Calculated properties

compound & space group & system & theory & remark & result \\
\hline
amorphous In-Zn oxide (In:Zn = 1:1) & - & O atom (bonded to 4 In; 3.29 Å from the defect) at interstitial H (charge -1; as a hydroxyl; nearest metals Zn at 2.5 Å, Zn at 2.7 Å, In at 2.8 Å, In at 2.8 Å and In at 3.0 Å) & LAK on r2SCAN geometries & such values missed their lab check; a learned potential made the glass; it may ionize in a larger cell; metals trap two of the electrons, and in HSE06 such forms are almost never as stable as charge +1 & nuclear quadrupole coupling constant C_Q of ¹⁷O 2.01 MHz \\
amorphous In-Ga-Zn oxide (In:Ga:Zn = 3:2:1) & - & O atom (bonded to 2 In and 2 Ga at 1.85 to 2.42 Å), defect-free, quenched sample 6 & LAK on r2SCAN geometries & such values missed their lab check; a learned potential made the glass & nuclear quadrupole coupling constant C_Q of ¹⁷O 3.70 MHz \\
magnesium monoxide (MgO) & No. 225 & boron-scandium pair (B$_{Mg}$–Sc$_{Mg}$), charge +1, Cs symmetry, local vibrational mode: the 3rd highest of 3 & r²SCAN & - & displacement angle θ relative to ⟨100⟩ (defect B) 12 deg \\
reaction Ir(MeCp)(cod)* → Ir(cyclo[CCH2CH2CHCHCH2CH2CH])(MeCp)* + H* on Ir(211) precovered with 7.7 O per nm² & - & 1.82 nm² cell, cod: 1,5-cyclooctadiene & rev-vdW-DF2 & - & C-H bond length in the transition state (breaking bond) 1.57 Å; absolute value of the transition-state imaginary frequency, frozen slab 580 cm^-1; net atomic Bader charges summed over the adsorbate in the transition state 0.25 e; ZPE correction to E$_{a}$,fwd -0.12 eV \\
Ge(111) with every top Ge atom bearing a single H & - & etch step (*Ge)GeH3 + H(g) → *Ge• + GeH4(g) (H• breaking the last Ge-Ge back bond), 1.25 nm² slab cell & HSE06-D3(BJ)//r2SCAN+rVV10 with a CCSD(T) cluster correction & this method missed its lab check on barriers; no saddle was found; semilocal DFT tends to lower or remove radicals' barriers & highest overall barrier between any state and a later state, with the desorption step counted 0.23 eV \\
Cu & Fm-3m & randomly placed Ag atoms on Cu sites, 12.0 per 100 lattice sites, atoms at rest, averaged over directions & r2SCAN + Kubo-Greenwood on PBEsol geometries & - & ρ$_{res}$ 0.90 micro-ohm cm; specific residual resistivity of the defects ρ$_{0}$/c 0.075 μΩ cm per % of sites \\
a-InZnO (In:Zn = 1:5) & - & O atom (bonded to 1 In and 3 Zn; 2.91 Å from the defect) at interstitial H (charge -1; as a hydroxyl; nearest metals Zn at 2.4 Å, Zn at 2.5 Å, Zn at 2.7 Å, Zn at 2.8 Å and Zn at 2.8 Å) & r²SCAN & such values missed their lab check; a learned potential made the glass; it may ionize in a larger cell; metals trap two of the electrons, and in HSE06 such forms are almost never as stable as charge +1 & nuclear quadrupole coupling constant C_Q of ¹⁷O -2.35 MHz; η$_{Q}$ 0.82 \\
F-terminated monoclinic HfO$_{2}$(001) (7.6 bridging F/nm²) & - & surface Hf atom (bonded to 4 O and 2 F, and to O of the adsorbate; 1.0 Å below the adsorbate-free surface's top heavy atom) beside intact adsorbed acetic acid, areal coverage of 0.95 per square nanometer & r2SCAN ΔSCF on r2SCAN+rVV10 geometries & its lab check passed, but had no case like this; one of several forms of this termination; the surface is metastable, as it has a lower form; less sure for a transition metal in a compound & Hf 4f7/2 core-level shift with respect to the substrate line 0.29 eV; initial-state term of ΔE$_{B}$(Hf 4f7/2) relative to the substrate line 0.00 eV; Hf 4f7/2 final-state shift vs. the substrate line 0.29 eV \\